optB88-vdW run on HfTiSi4(010) slab (Amm2), 3.6 Å thick finished: density of states within about 0.2 eV of the Fermi energy = 0.885 states/eV per atom
PW91 run on PtPd2 (I4/mmm) finished: density of states within about 0.2 eV of the Fermi energy = 2.083 states/eV per atom, average band velocity magnitude at E_F = 2.872 10⁵ m/s